According to B2GP-PLYP-D3(BJ)//ωB97X-D3(BJ), the gas-phase dissociative electron attachment e⁻ + Zr(OiPr)2 → Zr(OiPr)⁻ + OiPr (remark: not checked against measurements; a ground state's spin is unsure; spin-contaminated) has a thermochemical threshold Eth(0 K) of 4.85 eV.
At the CCSD(T)//ωB97X-D3(BJ) level, the gas-phase dissociative electron attachment e⁻ + SeEtCl → SeEt + Cl⁻ (remark: not checked against measurements) shows a thermochemical threshold Eth(0 K) of -0.88 eV.
According to ωB97M-V//ωB97X-D3(BJ), the gas-phase dissociative ionization e⁻ + Si(OH)2(OEt)2 → Si(OH)2(OEt) + OEt⁺ (rearranged) + 2 e⁻ (remark: not checked against measurements) has a thermochemical threshold Eth(0 K) of 11.59 eV.
At the B2GP-PLYP-D3(BJ)//ωB97X-D3(BJ) level, the gas-phase dissociative ionization e⁻ + SiMe2(NHSiMe3) → SiMe2 + NHSiMe3⁺ (rearranged) + 2 e⁻ (remark: not checked against measurements) shows a thermochemical threshold Eth(0 K) of 9.39 eV.
At the ωB97M-V//ωB97X-D3(BJ) level, the gas-phase dissociative ionization e⁻ + SiCpF3 → SiF3 + Cp⁺ + 2 e⁻ (remark: not checked against measurements) shows a thermochemical threshold Eth(0 K) of 11.86 eV.
At the CCSD(T)//ωB97X-D3(BJ) level, the gas-phase ion-pair formation e⁻ + EtCOMe → CH3CH2C(O)CH2⁺ (rearranged) + H⁻ + e⁻ (parent molecule: 2-butanone) (remark: not checked against measurements) shows a thermochemical threshold Eth(0 K) of 10.00 eV.
According to ωB97M-V//ωB97X-D3(BJ), the gas-phase dissociative ionization e⁻ + CF3CO → CF2CO⁺ + F + 2 e⁻ (parent molecule: trifluoroacetyl radical) (remark: not checked against measurements) has a thermochemical threshold Eth(0 K) of 13.13 eV.
At the PBE0-D3(BJ)//ωB97X-D3(BJ) level, the gas-phase ion-pair formation e⁻ + AuMe(NH3) → AuMe⁻ + NH3⁺ + e⁻ (remark: not checked against measurements) shows a thermochemical threshold Eth(0 K) of 10.66 eV.
According to PBE0-D3(BJ)//ωB97X-D3(BJ), the gas-phase dissociative ionization e⁻ + RhCp(CO)(NCMe) → Rh(CO)(NCMe) + Cp⁺ + 2 e⁻ (NCMe: acetonitrile) (remark: not checked against measurements) has a thermochemical threshold Eth(0 K) of 11.21 eV.
At the ωB97M-V//ωB97X-D3(BJ) level, the VBr2 + O⁺ + 2e⁻ channel in the electron ionization of gas-phase VOBr2 (remark: not checked against measurements; unsure, as CCSD(T) disagrees) shows a thermochemical threshold Eth(0 K) of 19.23 eV.
At the B2GP-PLYP-D3(BJ)//ωB97X-D3(BJ) level, the gas-phase dissociative electron attachment e⁻ + SiMe(NH2)3 → SiMe(NH2)2⁻ + NH2 (remark: not checked against measurements) shows a thermochemical threshold Eth(0 K) of 4.04 eV.
At the B2GP-PLYP-D3(BJ)//ωB97X-D3(BJ) level, the gas-phase dissociative ionization e⁻ + ZnMe(NiPr2) → ZnMe⁺ + NiPr2 + 2 e⁻ (remark: not checked against measurements) shows a thermochemical threshold Eth(0 K) of 10.38 eV.
According to r²SCAN-D4//ωB97X-D3(BJ), the gas-phase electron-impact dissociative ionization e + WOF2 → WF2⁺ + O + 2e (remark: not checked against measurements) has a thermochemical threshold Eth(0 K) of 16.04 eV.
At the PBE0-D3(BJ)//ωB97X-D3(BJ) level, the gas-phase dissociative electron attachment e⁻ + LaCl3(NHMe2) → LaCl2(NHMe2)⁻ + Cl (remark: not checked against measurements) shows a thermochemical threshold Eth(0 K) of 4.90 eV.
According to PBE0-D3(BJ)//ωB97X-D3(BJ), the ZrBr3 + Br⁺ + 2e⁻ channel in the electron ionization of gas-phase ZrBr4 (remark: not checked against measurements) has a thermochemical threshold Eth(0 K) of 15.95 eV.
At the CCSD(T)//ωB97X-D3(BJ) level, the gas-phase dissociative ionization e⁻ + TiCpCl2 → TiCl2 + Cp⁺ + 2 e⁻ (remark: not checked against measurements) shows a thermochemical threshold Eth(0 K) of 12.68 eV.